Task: estimate the r2SCAN+rVV10 result for a freestanding (111)-oriented Hf0.5Zr0.5O2 thin film 5 cation layers thick, cut from the ferroelectric orthorhombic Pca2_1 phase (polar direction c, Hf/Zr/Hf/Zr plane sequence, each surface loses 1 O per 45 Å² cell and gains 2 F per O lost) (remark: not checked against measurements).
Answer: ratio of mid-film to bulk polar displacement along the bulk polar direction 73 %, magnitude of the in-plane cation–anion polar displacement at the film center 0.211 Å and polar displacement Δz (cation minus anion) in the central layers of the slab, toward the positive surface 0.062 Å